Computed values

## rhombohedral KDyS₂(10-14) contacted by orthorhombic TiSi(001)
r2SCAN+rVV10 with HSE06 band edges results
remark: this method failed a lab check: a barrier's change between two metals on one substrate; 4f levels left out
electron barrier: 0.869 eV
hole barrier: 2.29 eV

## Fm-3m Ag(100) on Fddd RuGa2(111)
r2SCAN+rVV10 with HSE06 band edges results
remark: this method failed a lab check: a barrier's change between two metals on one substrate
electron barrier: 0.943 eV
hole barrier: -0.354 eV

## monolayer MoSe2 on Ta(111)
r2SCAN+rVV10 with HSE06 band edges results
remark: this method failed a lab check: a barrier's change between two contacts, against spectra
electron barrier: 0.726 eV
hole barrier: 1.08 eV

## WSe₂ monolayer in contact with Ag(111)
r2SCAN+rVV10 with HSE06 band edges results
remark: this method failed a lab check: a barrier's change between two contacts, against spectra
electron barrier: 0.518 eV
hole barrier: 1.23 eV

## HfSe₂ monolayer in contact with Y(0001)
r2SCAN+rVV10 with HSE06 band edges results
remark: the sheet didn't stay whole; this method failed a lab check: a barrier's change between two contacts, against spectra
electron barrier: 0.153 eV
hole barrier: 0.983 eV

## tetragonal Si₃Ge(110) [diamond structure (100)] contacted by fcc Cu(100)
r2SCAN+rVV10 with HSE06 band edges results
remark: this method failed a lab check: a barrier's change between two metals on one substrate
electron barrier: 0.558 eV
hole barrier: 0.267 eV

## sillenite Bi₁₂SiO₂₀(100) contacted by cubic CoSi(100)
r2SCAN+rVV10 with HSE06 band edges results
remark: this method failed a lab check: a barrier's change between two metals on one substrate
electron barrier: 0.899 eV
hole barrier: 2.47 eV

## cubic Li₂AgSb(110) contacted by cubic Ca(110)
r2SCAN+rVV10 with HSE06 band edges results
remark: this method failed a lab check: a barrier's change between two metals on one substrate
electron barrier: 0.793 eV
hole barrier: -0.128 eV

## GaS monolayer in contact with TaC(100)
r2SCAN+rVV10 with HSE06 band edges results
remark: this method failed a lab check: a barrier's change between two contacts, against spectra
electron barrier: 0.314 eV
hole barrier: 2.96 eV

## Zn/ZnTe(110) interface
r2SCAN with HSE06 band edges results
remark: this method failed a lab check: a barrier's change between two contacts on one III–V crystal; this method failed a lab check: a barrier's change between two nitrides or other such compounds on Si or Ge
electron barrier: 1.11 eV
hole barrier: 0.848 eV

## P-3m1 Ta2C(0001) on P21/c La2Si2O7(011)
r2SCAN+rVV10 with HSE06 band edges results
remark: this method failed a lab check: a barrier's change between two metals on one substrate
electron barrier: 2.14 eV
hole barrier: 4.81 eV

## rhombohedral CuFeO₂(01-12) contacted by cubic ScSb(100)
r2SCAN+rVV10 with HSE06 band edges results
remark: this method failed a lab check: a barrier's change between two metals on one substrate
electron barrier: 0.716 eV
hole barrier: 0.999 eV

## orthorhombic Y₃GaO₆(110) contacted by fcc Ag(100)
r2SCAN+rVV10 with HSE06 band edges results
remark: this method failed a lab check: a barrier's change between two metals on one substrate
electron barrier: 2.15 eV
hole barrier: 3.29 eV

## TiSi/AlGaSb₂(110) interface
r2SCAN with HSE06 band edges results
remark: this method failed a lab check: a barrier's change between two contacts on one III–V crystal; this method failed a lab check: a barrier's change between two nitrides or other such compounds on Si or Ge
electron barrier: 0.494 eV
hole barrier: 0.354 eV

## GeS monolayer in contact with Pd(110)
r2SCAN+rVV10 with HSE06 band edges results
remark: the sheet didn't stay whole; this method failed a lab check: a barrier's change between two contacts, against spectra
electron barrier: 1.35 eV
hole barrier: 1.05 eV

## Fm-3m Pd(111) on P63/mmc GaS(0001)
r2SCAN+rVV10 with HSE06 band edges results
remark: this method failed a lab check: a barrier's change between two metals on one substrate
electron barrier: 0.900 eV
hole barrier: 1.38 eV